Calculated properties

We ran GGA-PBE on lithium tantalum niobium oxide (Li2TaNbO6) [P4/mmm] and found that its calculated minimum direct band gap is 2.087 eV.
We ran GW (G0W0@PBEsol) on indium aluminum gallium nitride (In3AlGa2N6) [P31m] and found that its calculated minimum direct band gap is 0.964 eV.
We ran HSE on a sheet of HfTiO6 and found that its calculated minimum direct band gap is 3.923 eV.
We ran HSE06@PBE on Ba3SiS [P3m1] (at 2 GPa) and found that its calculated minimum direct band gap is 0.936 eV.
We ran GGA-PBEsol on indium gallium aluminum antimonide (In2GaAlSb4) [P-4m2] (-1.2% biaxial strain in the (001) plane) (remark: doubtful: the gap is so narrow that the bands may be crossed or inverted) and found that its calculated minimum direct band gap is 0.080 eV.
When Cd5LiO3F5 [R3m] (+1% biaxial strain in the (0001) plane, other dimensions held) is calculated with GGA-PBE, the calculated minimum direct band gap is 0.970 eV.
We ran HSEsol on cubic lead(II) titanate and found that its calculated minimum direct band gap is 2.662 eV.
When cubic BiAlO3 is calculated with r2SCAN+rVV10, the calculated minimum direct band gap is 2.408 eV.
When ScGe2SbS5 [P3m1] is calculated with PBE0, the calculated minimum direct band gap is 1.811 eV.
When niobium(III) nitride [I41md] is calculated with HSE06@PBE, the calculated minimum direct band gap is 1.332 eV.
When B5N2P3 [Imm2] (+3% biaxial strain in the (010) plane) is calculated with GFN1-xTB (tight binding), the calculated minimum direct band gap is 1.934 eV.
When rutile-type iron difluoride is calculated with GGA-PBE, the calculated minimum direct band gap is 0.419 eV.